Simulation summary

Task: estimate the one-shot HSE06 on r2SCAN+rVV10 orbitals and geometries result for a free-standing HfO₂ slab (parent phase: polar orthorhombic Pca21, orientation: (100), cation layers: 6) (polar axis c, at +3% biaxial strain, bare) (remark: not checked against measurements; it may have no barrier to the lower form; only metastable; the k-mesh can miss a band edge).
Answer: average ionization potential of the two surfaces 8.19 eV, E_vac − E_CBM averaged over both faces 2.46 eV and theoretical band gap (counting any surface states) 5.73 eV

Q: What does HSE06 on r2SCAN+rVV10 geometries give for a free-standing (111) slab of monoclinic (P21/c) ZrO₂ with 3 cation layers (in-plane lattice relaxed, with areas as cut, bare) (remark: not checked against measurements; the k-mesh can miss a band edge)?
A: The average ionization potential of the two surfaces is 7.92 eV, the E_vac − E_CBM averaged over both faces is 2.44 eV and the theoretical band gap (counting any surface states) is 5.48 eV.

Task: estimate the r2SCAN+rVV10 result for a free-standing (1̄01) slab of monoclinic (P21/c) Hf₀.₅Zr₀.₅O₂ with 8 cation layers (Hf and Zr in alternate planes, 1×2 cell, bare) (remark: not checked against measurements; the k-mesh can miss a band edge).
Answer: average ionization potential of the two surfaces 6.74 eV, E_vac − E_CBM averaged over both faces 2.14 eV and theoretical band gap (counting any surface states) 4.60 eV